DFT results

($\bar{1}$11)-oriented monoclinic HfO$_2$ after surface hydroxylation (2.3 × 10¹⁴ terminal and 2.3 × 10¹⁴ bridging OH groups/cm²), O atom (bonded to C, and to Hf of the surface; O-C 1.27 Å, O-surface Hf 2.26 Å) of intact adsorbed Co(CO)3(NO), at a coverage of 0.76/nm²
functional: r2SCAN+rVV10
remark: a bond of the surface opens
height above the topmost non-hydrogen atom of the adsorbate-free surface: 0.6 Å

pristine (001) facet of m-ZrO$_2$, O atom (in ClMoO2; bonded to Mo, and to Zr of the surface; O-Mo 1.78 Å, O-surface Zr 2.14 Å) of reacted MoO2Cl2 (split into ClMoO2 (on O and Zr) and Cl (on Zr)), at a coverage of 0.93/nm²
functional: r2SCAN+rVV10
remark: the surface is metastable, as it has a lower form; other products may be lower
height above the topmost non-hydrogen atom of the adsorbate-free surface: 0.3 Å

pristine β-Si$_3$N$_4$(0001), C atom (bonded to O and Mo; C-O 1.15 Å, C-Mo 1.98 Å; one of 3 alike) of intact adsorbed Mo(CO)6, at a coverage of 0.67/nm²
functional: r2SCAN+rVV10
remark: the surface is metastable, as it has a lower form; at best metastable, as a reacted form is lower
height above the topmost non-hydrogen atom of the adsorbate-free surface: 2.3 Å